crystal, space group, theory, remark, mixing enthalpy with respect to Pma2 La2AuCuSe4 and Pma2 La2AgCuSe4 [meV per atom]
La4AgAuCu2Se8, "P2, monoclinic", BLYP, doubtful: it includes the strain energy of another functional's geometry, 0.550